Calculated properties

[r²SCAN+rVV10] glassy Ge29Sb33Se38 (remark: a learned potential made the glass): density (d) = 5.299 g/cm³, Young's modulus = 32.0 GPa, CN_avg = 2.97, bond length averaged over all bonds = 2.612 angstrom, ΔEf = -0.0524 eV atom⁻¹
[r²SCAN with HSE06's shift] glassy Ti0.5La0.26Ge0.24O1.87 (remark: a learned potential made the glass): calculated Tauc gap energy ET = 4.38 eV, n at 633 nm = 2.094